Simulation summary

At the PBEsol on HSE06 geometries level, Si on Hf's site next to a vacancy of Hf in HfSiO4 in I41/amd (charge 0, spin 1, about C1 symmetry, nucleus: Hf with 8 O at 1.98 to 2.38 Å, 3.98 Å from the atom with the most spin) (remark: the isotropic part lacks core polarization) shows a ¹⁷⁷Hf Fermi contact hyperfine interaction of -6.38 MHz and a ¹⁷⁷Hf anisotropic hyperfine parameter b (A∥ = a + 2b) of -0.24 MHz. According to PBEsol, the band of the O-H stretch of weakly hydrogen-bonded OH bonded to Si (2 modes per cell) at the reacting site after the step O-H* + HfCl4 → O-HfCl3* + HCl on Si0.5Ge0.5(100), with OH on each dimer's Si and H on its Ge, on alternate sides of the row (1.2 nm² cell) (remark: not checked against measurements; one random arrangement of the alloy; the product may have lower forms) has an IR band intensity per simulation cell (electric field along the surface normal) of 84 km/mol. According to r2SCAN+rVV10, the reaction Ta-N + HBr → Ta-Br + H-N of one molecule with one Ta-N bond in Ta3N5 (amorphous) (at one 2.12 Å bond picked as typical, with the attacked Ta bonded to 6 N, and the leaving N to 4 Ta at angles of 88°, 99° and 171° to the bond, in the product) (remark: a learned potential made the glass; other bonds change too) has a Bader charge on Ta at the site of attack of 2.50 e, a net atomic charge of the leaving N from Bader analysis of -1.44 e, a net Bader charge on the reacting molecule's Br of -0.50 e and a Bader charge on the transferred H atom of 0.44 e. At the HSE06 level, the V_{O}-Ge_{Si} associate in alpha-quartz silicon(IV) oxide in P3_221 (net spin 1 μB at charge -1 and 0 μB at charge -2) (remark: the same atoms are lower as another defect) shows a (-/2-) level relative to the valence band maximum of 7.29 eV and a (-/2-) level's depth below the conduction band minimum of 0.53 eV. According to rev-vdW-DF2, the bond scission of adsorbed SiHCl3 that gives SiCl3* and H* on copper (111) (remark: this method missed its lab check) has a reaction barrier measured from the adsorbed reactant of 0.27 eV and an E_TS − E(gas-phase reactant) of -0.09 eV. According to r2SCAN+rVV10, rock-salt MgO with 2 Al for Mg and 2 N for O in 16 formula units (lowest arrangement found, stress-free, space group Fmmm) (remark: not checked against measurements) has an average Mg–ligand bond length of 2.096 Å, a min. Mg bond length of 2.066 Å, an effective coordination number of Mg of 6, a greatest distance of any Mg atom from its ideal site of 0.05 Å, an average Al–ligand bond length of 2.011 Å and a min. Al bond length of 1.942 Å. At the r2SCAN level, Rh diffusion via vacancies in hafnium(III) nitride (HfN) in Fm-3m (on Hf's site, paired with a vacancy of Hf) shows a Bader charge of Rh in the lowest-energy configuration of -0.22 e, a m_Rh, lowest-energy state of 0 μ_B, a defect relaxation volume in the ground state of -0.3 Å³, a shortest Rh-N distance in the lowest-energy state of 2.04 Å and a shortest Rh-Hf distance in the lowest-energy state of 2.58 Å. At the HSE06 level, C_{La} in A-type lanthanum sesquioxide (net spin 2 μB at charge +3 and 1 μB at charge +2) (remark: the same atoms are lower as another defect; the host also self-traps holes; from an extrapolated curve; such barriers missed their lab check, and real ones can be far lower) shows a nonradiative hole capture barrier in the Marcus approximation, charge state +2 before capture of 0.09 eV. According to RPBE//r2SCAN+rVV10, the reaction Fe* + Cl* + Hhfac(g) → Fe(hfac)* + HCl(g) at a top Fe atom (originally bonded to 5 Cl) on (10-14) FeCl2 (1.50 nm² cell) (remark: not checked against measurements; its electronic state is in doubt) has a ligand uptake energy (negative = exothermic) of 0.86 eV. At the r2SCAN level, S on N's site next to interstitial H in BN in F-43m (charge 0, C3v symmetry, atom: the defect's H, with 1 B as neighbours) shows an Einstein frequency along the stiffest axis (all other atoms fixed) of 2857 cm-1, an Einstein wavenumber along the intermediate principal axis (all other atoms fixed) of 1865 cm-1 and a ν̃_E (softest axis, all other atoms fixed) of 1858 cm-1. At the r2SCAN level, O_Sb substitutional defect at a 30° Shockley partial with Sb core in gallium(III) antimonide (GaSb) in F-43m (Burgers vector 1/6⟨112⟩, line along ⟨110⟩, glide plane (111), core structure: glide set, with its core atoms paired along the line, one defect per 17.3 Å of line) (remark: this method missed its lab check in Si; includes the potential of a charged line, which depends on the cell) shows an E_b to the dislocation (E_b > 0 attractive), E_F − E_VBM = 0.09 eV of 1.29 eV and an E_b to the dislocation (E_b > 0 attractive), E_F − E_VBM = 0.36 eV of 1.44 eV. At the RPBE//r2SCAN+rVV10 level, the ligand transfer F* + Ga(NMe2)3 → NMe2* + GaF(NMe2)2, which hands NMe2 to a top Li atom (originally bonded to 5 F) on (100) LiF (1.18 nm² cell) (remark: not checked against measurements) shows an adsorption energy before reaction (negative if bound) of 0.61 eV and a reaction energy with the surface in its lowest-energy configuration found, separated reactants to separated products of 2.25 eV. At the HSE06 level, an unsaturated bond on a Si atom bonded to three other Si atoms, close to the interface of HfSiO4 on Si(001) (0.5 Å into the Si from interface 2, the lower (001) face of Si against HfSiO4, total charge 0, reaction: Si• + H2O → Si-OH + H) (remark: one path at one site in one model; the released atom ends up bonded, not free; an end point may not be fully relaxed; more than one step, with one saddle converged; not checked against measurements) shows an activation energy for the reverse reaction, E_a,r of 1.11 eV. At the PBEsol on r2SCAN geometries level, La diffusion via vacancies in rhodium aluminide (RhAl) in Pm-3m (on Al's site, paired with a vacancy of Al, rich limits set by the pure elements or spontaneous vacancies, ignoring other compounds) (remark: the same calculation in r2SCAN missed its lab check; an upper bound; diffusion in real samples may be far faster) shows an activation energy for diffusion including vacancy formation in the rhodium-rich limit of 1.70 eV and an activation energy for diffusion including vacancy formation in the aluminum-rich limit of 3.63 eV. At the HSE06 level, Mg on Ga's site in zinc-blende GaP in F-43m (in its lowest form at each charge) (remark: not checked against measurements) shows an elastic dipole P at charge -1, Fermi level at the valence band maximum, with P_ij = P δ_ij (positive for expansion of the host) of 3.7 eV. According to PBEsol, the band of the Si-N stretch of N bonded to two C, Hf and Si (mixed with the symmetric Si-C stretch of CH3 bonded to Si; one mode per cell) at the reacting site after the step O-H* + SiMe2(NMe2)2 → O-SiMe2(NMe2)* + HNMe2 on hydroxylated monoclinic HfO2(-111), with 2.3 terminal OH and 2.3 bridging OH per nm² (1.3 nm² cell) (remark: such values missed their lab check in r2SCAN+rVV10; the product may have lower forms) has a ν̃_harm of 588 cm-1. At the r2SCAN level, a Ga atom (with a share of the trapped electrons; neighbours O at 1.83, 1.87 and 1.97 Å; nearest metal Ga at 2.52 Å; 1.8 Å from the defect) at an O vacancy (charge 0; the missing O was bonded to 3 Ga; nearest metals Ga at 1.4 Å, Ga at 1.8 Å, Ga at 2.2 Å, Ga at 2.8 Å and Ga at 3.0 Å) in a-Ga2O3 (remark: not checked against measurements; a learned potential made the glass; with the core hole its sign may differ) shows a Ga 1s XPS binding energy shift (initial-state approximation) referenced to the mean of all Ga sites in the defect-free film of 0.03 eV and a Ga 1s binding energy shift without final-state effects, relative to the same atom in the absence of the defect of -0.02 eV. According to r2SCAN+rVV10//rev-vdW-DF2, the reaction SiCl4* → SiCl3* + Cl* on Ni-terminated δ-Ni2Si(100) (axes b < a < c) precovered with 13.4 Si per nm² (1.05 nm² cell) (remark: the same calculation in rev-vdW-DF2 missed its lab check on clean surfaces' barriers; the surface itself rearranges; the saddle is mainly another motion than the bond's breaking) has a transition-state energy relative to the separately adsorbed products of 2.54 eV. At the DD-RSH-CAM level, Ag on In's site in InAl3P4 in P-43m (an ordered alloy) shows a ZPL of the conduction-band-to-defect transition (initial charge state -1) of 1.25 eV, a lattice relaxation energy for electron capture by the -1 charge state of 0.20 eV, an average vibrational quantum for electron capture by a centre of charge -1 of 37 meV, a lower limit of the Huang-Rhys parameter for electron capture at q = -1 of 5.4, a configuration-coordinate crossing-point barrier for electron capture by the -1 charge state of 1.39 eV and a luminescence band maximum for radiative capture of an electron by the defect with charge -1 of 1.05 eV. According to RPBE on r2SCAN geometries, one impact of a neutral 5 eV Cl atom on structurally rearranged amorphous Si3N4 surface bearing NH2 and NH groups (incident along the normal, aimed at a point 0.1 Å from the highest Si atom, on a line that passes 0.60 Å from H 0.7 Å above the top and 0.66 Å from N at the top, slab at 0 K, at the moment of the greatest force on the projectile) (remark: not checked against measurements; one trajectory, not a mean; a learned potential made the glass) has a potential energy referenced to the undisturbed surface and a distant projectile of 3.56 eV. According to r2SCAN, a Ga atom (bonded to 5 O; to 4 O without the defect; 3.77 Å from the defect) at an O vacancy (charge 0; the missing O was bonded to 2 Ga and 1 Zn; nearest metals Ga at 1.5 Å, Ga at 1.6 Å, Zn at 2.4 Å, Zn at 3.1 Å and Ga at 3.2 Å) in Ga-Zn-O in the amorphous phase (Ga:Zn at. ratio 2:1) (remark: such values missed their lab check; a learned potential made the glass) has a quadrupole interaction constant C_Q of the ⁷¹Ga nucleus of 17.7 MHz and an asymmetry parameter of the nuclear quadrupole interaction of 0.69. According to r2SCAN+rVV10, a C atom (in C5H7O2; bonded to H and 2 C) of reacted acetylacetone (enol) (split into C5H7O2 (on Zn) and H (on O)) on hydroxylated wurtzite ZnO(10-10) with 3.0 terminal OH, 3.0 bridging OH and 3.0 H2O per nm² (coverage 0.75 per nm²) (remark: other products may be lower) has a r(C-H) of 1.08 Å, a shortest C–C bond length of 1.40 Å, a longest C–C bond length of 1.41 Å and a height h above the top non-H atom of the adsorbate-free slab of 1.9 Å. According to PBEsol + transition-state theory with r2SCAN vibrations, the Si adatom on Si-terminated C11b WSi2(112) (top atoms shifted to the lowest form found in the cut's own cell) (remark: the same calculation in r2SCAN missed its lab check on pure metals' adatoms; this form of the face wouldn't be stable in equilibrium) has a base-10 logarithm of the defect diffusion coefficient (cm²/s) parallel to [11-1] at 300 °C of -10.1. According to r2SCAN on HSE06 geometries, Na_{Al} in corundum (aluminum(III) oxide) (charge 0, spin 1, about C1 symmetry, nucleus: Al with 6 O at 1.81 to 2.02 Å, 1.88 Å from the atom with the most spin, mean of 2 alike) has an aluminum-27 nuclear quadrupole coupling eQV_zz/h of -5.13 MHz and a N↑ − N↓ in the atom's Voronoi cell of -0.006 electrons. At the HSE06 + one-dimensional multiphonon theory level, O_{i} in aluminium nitride (AlN) (net spin 1 μB at charge -1 and 0 μB at charge -2, in a metastable form at charge -1) (remark: one charge is never the lowest (negative U); such values missed their lab check badly, and real capture can be far faster) shows an electron capture cross section by direct multiphonon emission at 300 K for the defect in charge state -1 of 1.8e-21 cm², an electron capture cross section by direct multiphonon emission at 150 K for the defect in charge state -1 of 9.8e-23 cm², an electron capture cross section by direct multiphonon emission at 450 K for the defect in charge state -1 of 1.4e-20 cm², a nonradiative electron capture coefficient at 300 K, direct multiphonon emission, for a center initially in charge state -1 of 3.9e-14 cm³/s and an activation energy of the electron capture cross-section near 300 K, charge state -1 of 0.13 eV. At the HSE06 on r2SCAN geometries level, an O atom (bonded to 3 In; to 4 In without the defect; 3.28 Å from the defect) at interstitial H (charge -1; as a hydroxyl; nearest metals Zn at 2.4 Å, In at 2.5 Å, Zn at 2.7 Å, In at 2.8 Å and In at 3.0 Å) in amorphous 4:1:1 indium-gallium-zinc oxide (remark: such values missed their lab check; a learned potential made the glass; it may ionize in a larger cell; metals trap two of the electrons, and in HSE06 such forms are almost never as stable as charge +1; the sign means little, as η is near 1) shows a ¹⁷O C_Q of 4.06 MHz. At the r2SCAN with HSE06 band edges level, P_{Ti} in rhombohedral barium metatitanate in R3m (remark: a further charge may be stable; this method missed its lab check) shows an only stable charge state q of 1 e. According to HSE06 ΔSCF on r2SCAN+rVV10 geometries, a Cl atom (in ClF, which has no bond to the surface; bonded to F) of reacted ClF3 (split into ClF (with no bond to the surface) and 2 × F (on Ge)) on (OH + H)/Ge(100)-(2×1) (one pair per dimer, all OH on one side of the row) (coverage 0.78 per nm²) (remark: not checked against measurements; other products may be lower; less sure, as electrons probably drifted into a level that the hole pulls down; a charge-transfer final state, so the main line may lie higher) has a chlorine 2p3/2 core-electron binding energy shift (ΔCEBE) from Cl bonded to 3 F in gaseous ClF3 of -8.34 eV. At the LAK on r2SCAN geometries level, an O atom (bonded to 2 In and 1 Ga; 3.56 Å from the defect) at an O vacancy holding one H (charge +1; as H on metal; the missing O was bonded to 1 In and 2 Ga; nearest metals Ga at 1.6 Å, Ga at 2.0 Å, In at 2.5 Å, Ga at 3.3 Å and Ga at 3.6 Å) in In-Ga-O in the amorphous phase (In:Ga at. ratio 1:5) (remark: such values missed their lab check; a learned potential made the glass) shows a ¹⁷O C_Q of 5.81 MHz. According to HISS, interstitial oxygen near the interface between amorphous Al2O3 and the underlying amorphous In3GaZn2O8 (2.9 Å into the amorphous Al2O3 from interface 2, bonded to 2 Al + 1 In at charge +2, bonded to 2 Al + 1 Zn at charge -2, Fermi level at the VBM of amorphous In3GaZn2O8, against O2 molecules) (remark: one site in one model; includes a wider rearrangement of the stack; the defect moves or rebonds away from this site; its depth differs with its charge; not checked against measurements) has a defect formation energy E_f for q = +2 of -1.38 eV. According to r2SCAN, a free-standing (110) slab, 1.91 nm thick, of zirconium disilicide (ZrSi2) in Cmcm (32 atomic layers, both faces Si-terminated and cut 0.37 Å above the next Si layer) has a DOS at E_F of 0.227 states/(eV atom). At the r2SCAN level, amorphous Ru46W28N26 with one added Ti atom (relaxed from the largest voids, mean over sites) (remark: a learned potential made the glass) shows a QTAIM charge of Ti at the equilibrium position of 1.59 e, a volume assigned to titanium at rest by Bader partitioning of the charge density of 8.7 Å³, an atomic magnetic moment of Ti at a local energy minimum of 0 μ_B and a separation of the titanium atom from its closest neighbor in the relaxed state of 2.03 Å.